Computed values

Mg3Hg5S7Se (P3m1), on the lattice of Cd3Hg5S7Se; MS2; calculated E_gap: 0.00 eV
Nb8Co4SnSb3 (Cm, No. 8); DFT-HSE06 (remark: doubtful: a missing or small moment may come from starting with too little spin, or none); density of states N(E) averaged over approximately EF ± 0.4 eV: 0.468 states/eV per atom
Cd2Zn4STe2Se3 (Cm), -2% biaxial strain in the (001) plane; PET-MAD-S 1.6 (machine-learned potential); volume: 25.3 Å³ per atom
ZrIr3B (Pm-3m, No. 221); PET-OMat-S (machine-learned potential); formation energy from the elements: -0.57 eV atom⁻¹